Computed values

Calculations on an O vacancy in a stack of amorphous HfO2 between TiN(001) electrodes with 5.2 more O per nm² (4.2 Å from the electrode's outer plane at interface 1, in the amorphous HfO2, at a site bonded to 4 Hf, 8.6×10¹³ per cm²) with r2SCAN (remark: one site in one model; includes a wider rearrangement of the stack; only its sign was checked against measurements) yield a shift of the metal/oxide barrier for electrons (positive toward higher effective work function) of -0.45 eV.